Simulation summary

When an O atom (neighbours Zn at 1.97 Å (which has 4 O), Zn at 1.98 Å (4 O), In at 2.09 Å (5 O), Zn at 2.27 Å (4 O); 2.37 Å from the defect) at an O vacancy (charge 0; the missing O was bonded to 1 In and 3 Zn; nearest metals Zn at 1.7 Å, Zn at 1.9 Å, In at 2.0 Å, Zn at 2.5 Å and Ga at 3.5 Å) in amorphous InGaZnO4 (1 eV broadening, energy scale calibrated to ZnO's measured peak) is calculated with r2SCAN with half a core hole (remark: not checked against measurements; a learned potential made the glass; it may ionize in a larger cell), the σ$_{peak}$ (O K-edge absorption, 1st of 5 peaks) is 0.85 Mb, the O K-edge absorption cross section at the 2nd of 5 peaks is 0.93 Mb, the photoabsorption cross-section σ at the 3rd of 5 O K-edge peaks is 1.08 Mb, the O K-edge XAS peak cross-section (peak 4 of 5) is 0.98 Mb and the O K-edge XAS peak cross-section (peak 5 of 5) is 0.47 Mb.